Crystal; Space group; System; Method; Remark; Relative energy of the true interstitial configuration, referenced to the most stable configuration with the atom on a host site [eV]
titanium disilicide; Fddd; interstitial tantalum diffusion, a is the shortest and c the longest lattice vector; RPBE on r²SCAN geometries; not checked against measurements; 0.47
titanium monosilicide; Pnma; interstitial niobium diffusion, a > c > b; RPBE on r²SCAN geometries; not checked against measurements; 0.77